| formula | space group | case | method | remark | result |
|---|---|---|---|---|---|
| wurtzite GaN | - | antisite gallium on the nitrogen sublattice, net spin 2 μB at charge +2 and 3 μB at charge +1 | DD-r²SCAN | such values missed their lab check | relaxation energy (charge +2, from the geometry of charge +1) 0.61 eV; Huang Rhys factor (charge +2, from the geometry of charge +1) 22; effective phonon energy (charge +2, along the +2/+1 configuration coordinate) 22 meV; relaxation energy (charge +1, from the geometry of charge +2) 0.82 eV; Huang Rhys factor (charge +1, from the geometry of charge +2) 24; effective phonon energy (charge +1, along the +2/+1 configuration coordinate) 30 meV |
| Si-I | - | platinum–hydrogen defect pair (Pt(Si)–H(i)), net spin 1 μB at charge 0 and 0 μB at charge -1 | DD-r²SCAN | the spin is unsure; such values missed their lab check | relaxation energy (charge 0, from the geometry of charge -1) 0.14 eV; Huang Rhys factor (charge 0, from the geometry of charge -1) 9.2; effective phonon energy (charge 0, along the 0/-1 configuration coordinate) 15 meV; relaxation energy (charge -1, from the geometry of charge 0) 0.13 eV; Huang Rhys factor (charge -1, from the geometry of charge 0) 7.4; effective phonon energy (charge -1, along the 0/-1 configuration coordinate) 18 meV |
| monoclinic HfO2 | P21/c, no. 14 | carbon-on-oxygen substitution, on the O site with 3 Hf neighbours at a mean 2.08 Å, net spin 0 μB at charge +4 and 1 μB at charge +3, in a metastable form at charge +3 | r2SCAN | it has rearranged away from the named sites; such values missed their lab check | relaxation energy (charge +4, from the geometry of charge +3) 1.38 eV; Huang Rhys factor (charge +4, from the geometry of charge +3) 33; effective phonon energy (charge +4, along the +4/+3 configuration coordinate) 37 meV; relaxation energy (charge +3, from the geometry of charge +4) 1.11 eV; Huang Rhys factor (charge +3, from the geometry of charge +4) 27; effective phonon energy (charge +3, along the +4/+3 configuration coordinate) 36 meV |
| β-Si3N4 | - | nitrogen–silicon divacancy (V(N)–V(Si)), on the N site with 3 Si neighbours at a mean 1.74 Å, net spin 1 μB at charge 0 and 0 μB at charge -1, in a metastable form at charge 0 | HSE06 | such values missed their lab check | relaxation energy (charge 0, from the geometry of charge -1) 0.79 eV; Huang Rhys factor (charge 0, from the geometry of charge -1) 9.5; effective phonon energy (charge 0, along the 0/-1 configuration coordinate) 74 meV; relaxation energy (charge -1, from the geometry of charge 0) 0.90 eV; Huang Rhys factor (charge -1, from the geometry of charge 0) 10; effective phonon energy (charge -1, along the 0/-1 configuration coordinate) 83 meV |
| HfZrO4 | Pc | vacancy of O, on the O site with 2 Hf + 1 Zr neighbours at a mean 2.11 Å, net spin 0 μB at charge +2 and 1 μB at charge +1 | HISS | such values missed their lab check | relaxation energy (charge +2, from the geometry of charge +1) 1.27 eV; Huang Rhys factor (charge +2, from the geometry of charge +1) 41; effective phonon energy (charge +2, along the +2/+1 configuration coordinate) 26 meV; relaxation energy (charge +1, from the geometry of charge +2) 1.27 eV; Huang Rhys factor (charge +1, from the geometry of charge +2) 40; effective phonon energy (charge +1, along the +2/+1 configuration coordinate) 27 meV |
| α-quartz SiO2 | P3221 | Cr on Si's site, net spin 2 μB at charge 0 and 3 μB at charge -1 | HISS | such values missed their lab check | relaxation energy (charge 0, from the geometry of charge -1) 1.73 eV; Huang Rhys factor (charge 0, from the geometry of charge -1) 56; effective phonon energy (charge 0, along the 0/-1 configuration coordinate) 26 meV; relaxation energy (charge -1, from the geometry of charge 0) 1.74 eV; Huang Rhys factor (charge -1, from the geometry of charge 0) 52; effective phonon energy (charge -1, along the 0/-1 configuration coordinate) 29 meV |
| hexagonal La2O3 | P-3m1, no. 164 | lanthanum-site vacancy, net spin 0 μB at charge -1 and 1 μB at charge -2, in a metastable form at charge -2 | DD-r²SCAN | a lower electronic state was found; one charge is never the lowest (negative U); such values missed their lab check | relaxation energy (charge -1, from the geometry of charge -2) 2.79 eV; relaxation energy (charge -2, from the geometry of charge -1) 3.53 eV |
| zinc-blende InP | - | gallium-on-phosphorus substitution, net spin 2 μB at charge 0 and 1 μB at charge -1 | HSE06 | the spin is unsure; such values missed their lab check | relaxation energy (charge 0, from the geometry of charge -1) 0.24 eV; Huang Rhys factor (charge 0, from the geometry of charge -1) 17; effective phonon energy (charge 0, along the 0/-1 configuration coordinate) 13 meV; relaxation energy (charge -1, from the geometry of charge 0) 0.28 eV; Huang Rhys factor (charge -1, from the geometry of charge 0) 17; effective phonon energy (charge -1, along the 0/-1 configuration coordinate) 15 meV |
| β-Ga2O3 | C2/m | Te on O's site, on the O site with 3 Ga neighbours at a mean 1.91 Å, net spin 0 μB at charge +4 and 1 μB at charge +3 | r2SCAN | the same atoms are lower as another defect; a lower electronic state was found; one charge is never the lowest (negative U); from an extrapolated curve; such values missed their lab check | relaxation energy (charge +3, from the geometry of charge +4) 1.80 eV |
| 3C-SiC | F-43m | Ni on Si's site, net spin 2 μB at charge 0 and 3 μB at charge -1 | DD-r²SCAN | such values missed their lab check | relaxation energy (charge 0, from the geometry of charge -1) 0.26 eV; Huang Rhys factor (charge 0, from the geometry of charge -1) 3.7; effective phonon energy (charge 0, along the 0/-1 configuration coordinate) 60 meV; relaxation energy (charge -1, from the geometry of charge 0) 0.28 eV; Huang Rhys factor (charge -1, from the geometry of charge 0) 3.7; effective phonon energy (charge -1, along the 0/-1 configuration coordinate) 64 meV |
| B4 ZnO | - | zinc-site vacancy, net spin 3 μB at charge +1 and 2 μB at charge 0 | HISS | such values missed their lab check | relaxation energy (charge +1, from the geometry of charge 0) 0.93 eV; Huang Rhys factor (charge +1, from the geometry of charge 0) 31; effective phonon energy (charge +1, along the +1/0 configuration coordinate) 26 meV; relaxation energy (charge 0, from the geometry of charge +1) 1.08 eV; Huang Rhys factor (charge 0, from the geometry of charge +1) 31; effective phonon energy (charge 0, along the +1/0 configuration coordinate) 31 meV |
| c-In2O3 | - | sulfur-on-oxygen substitution, net spin 0 μB at charge +6 and 1 μB at charge +5 | DD-r²SCAN | it has rearranged away from the named sites; the same atoms are lower as another defect; a lower electronic state was found; one charge is never the lowest (negative U); an unsure charge correction; such values missed their lab check | relaxation energy (charge +6, from the geometry of charge +5) 3.41 eV |
| wurtzite AlN | P63mc | Ca on Al's site, net spin 2 μB at charge +1 and 1 μB at charge 0 | HISS | such values missed their lab check | relaxation energy (charge +1, from the geometry of charge 0) 0.89 eV; Huang Rhys factor (charge +1, from the geometry of charge 0) 15; effective phonon energy (charge +1, along the +1/0 configuration coordinate) 51 meV; relaxation energy (charge 0, from the geometry of charge +1) 0.93 eV; Huang Rhys factor (charge 0, from the geometry of charge +1) 15; effective phonon energy (charge 0, along the +1/0 configuration coordinate) 55 meV |
| InGaZnO4 | P2/m, no. 10 | lithium–vacancy defect pair (Li(Zn)–V(In)), with its cations ordered, on the In site with 6 O neighbours at a mean 2.19 Å, net spin 2 μB at charge 0 and 1 μB at charge -1 | HISS | the same atoms are lower as another defect; such values missed their lab check | relaxation energy (charge 0, from the geometry of charge -1) 1.27 eV; Huang Rhys factor (charge 0, from the geometry of charge -1) 40; effective phonon energy (charge 0, along the 0/-1 configuration coordinate) 28 meV; relaxation energy (charge -1, from the geometry of charge 0) 1.37 eV; Huang Rhys factor (charge -1, from the geometry of charge 0) 38; effective phonon energy (charge -1, along the 0/-1 configuration coordinate) 33 meV |
| monoclinic ZrO2 | P21/c, no. 14 | osmium-on-zirconium substitution, net spin 3 μB at charge +1 and 2 μB at charge 0 | HSE06 | such values missed their lab check | relaxation energy (charge +1, from the geometry of charge 0) 0.85 eV; Huang Rhys factor (charge +1, from the geometry of charge 0) 15; effective phonon energy (charge +1, along the +1/0 configuration coordinate) 50 meV; relaxation energy (charge 0, from the geometry of charge +1) 0.84 eV; Huang Rhys factor (charge 0, from the geometry of charge +1) 15; effective phonon energy (charge 0, along the +1/0 configuration coordinate) 49 meV |
| sinoite (Si2N2O) | - | tin-on-silicon substitution, net spin 1 μB at charge -1 and 0 μB at charge -2 | HSE06 | one charge is never the lowest (negative U); such values missed their lab check | relaxation energy (charge -1, from the geometry of charge -2) 2.06 eV; relaxation energy (charge -2, from the geometry of charge -1) 1.95 eV |
| cubic diamond (C) | - | substitutional copper impurity, net spin 2 μB at charge +1 and 3 μB at charge 0 | HSE06 | the spin is unsure; such values missed their lab check | relaxation energy (charge +1, from the geometry of charge 0) 0.17 eV; Huang Rhys factor (charge +1, from the geometry of charge 0) 3.8; effective phonon energy (charge +1, along the +1/0 configuration coordinate) 45 meV; relaxation energy (charge 0, from the geometry of charge +1) 0.17 eV; Huang Rhys factor (charge 0, from the geometry of charge +1) 3.8; effective phonon energy (charge 0, along the +1/0 configuration coordinate) 45 meV |
| zinc-blende SiGe | F-43m | Ni on Si's site, an ordered alloy, net spin 2 μB at charge 0 and 1 μB at charge -1 | HISS | the same atoms are lower as another defect; the spin is unsure; such values missed their lab check | relaxation energy (charge 0, from the geometry of charge -1) 0.15 eV; Huang Rhys factor (charge 0, from the geometry of charge -1) 12; effective phonon energy (charge 0, along the 0/-1 configuration coordinate) 12 meV; relaxation energy (charge -1, from the geometry of charge 0) 0.15 eV; Huang Rhys factor (charge -1, from the geometry of charge 0) 11; effective phonon energy (charge -1, along the 0/-1 configuration coordinate) 13 meV |
| diamond-cubic Ge | - | germanium interstitial, net spin 0 μB at charge +2 and 1 μB at charge +1 | r2SCAN | one charge is never the lowest (negative U); one charge would lose its carrier to a band; from an extrapolated curve; such values missed their lab check | relaxation energy (charge +1, from the geometry of charge +2) 0.44 eV |